Simulation summary

van der Waals stack of two oppositely oriented SnSe2 monolayers in the AbC AcB arrangement, out-of-plane pressure of 8 GPa, stacking labeled bottom to top, anions in uppercase
functional: optB86b-vdW
remark: not checked against measurements; sensitive to the choice of valence shells
interlayer distance between facing atomic planes: 2.266 angstrom

one W atom on free-standing monolayer 1H-MoS2 with two S vacancies, one in each face and as close as they can be, at 2% biaxial tension
functional: RPBE on r2SCAN+rVV10 geometries
remark: not checked against measurements
through-plane migration barrier across the sheet from the landing site: 2.27 eV

the gas-phase dissociative ionization e⁻ + GaMe3(PH3) → GaMe2(PH3)⁺ + CH3 + 2 e⁻
functional: ωB97M-V//ωB97X-D3(BJ)
remark: not checked against measurements
reaction threshold energy from thermochemistry at 0 K: 8.44 eV

wz-AlN with Hf and compensating vacancies on 6.25% and 2.08% of the cation lattice sites, respectively, (0001) epitaxial film, -3% biaxial strain, alloy modeled by one Al44Hf3N48 SQS
functional: DFT (r2SCAN)
remark: not checked against measurements
lattice parameter a: 3.048 angstrom
unit-cell edge c: 5.095 angstrom

La on Hf's site in a stack of monoclinic HfO2(010) between W(110) electrodes, 2.6 Å from the electrode's outer plane at interface 1, at a site bonded to 5 O, 9.4×10¹³ per cm²
functional: DFT-PBEsol
remark: one site in one model; not checked against measurements
defect formation energy at the Fermi energy of the electrode relative to double-hcp lanthanum and hcp hafnium: -0.28 eV

the gas-phase dissociative ionization e⁻ + TiCpF3 → TiF3⁺ + Cp + 2 e⁻
functional: PBE0-D3(BJ)//ωB97X-D3(BJ)
remark: not checked against measurements
reaction threshold energy from thermochemistry at 0 K: 12.42 eV

H2O adsorbed on GaN(0001), with H on three in four of the top Ga atoms, associative (non-dissociative) adsorption at 0.95 nm⁻²
functional: rev-vdW-DF2//r2SCAN+rVV10
remark: not checked against measurements; the slab has an unscreened polarization field
ΔE_ads (negative means binding): -1.18 eV

PSG with a cation fraction P/(P + Si) of 1/9 (model Si32P4O74), reaction P-O + HCl → P-Cl + H-O of one molecule with one P-O bond, at a single typical bond 1.56 Å long, where the attacked phosphorus has 4 P–O bonds and the leaving oxygen has 1 O–P and 1 O–Si bonds 144° apart
functional: r2SCAN+rVV10
remark: the glass is a bond-switching model
zero-point correction ΔE_ZPE for the intact molecule adjacent to the bond before reaction (vs. isolated molecule and pristine glass): 0.06 eV
zero-point energy correction to the reaction energy (relative to the free gas and the empty glass): 0.14 eV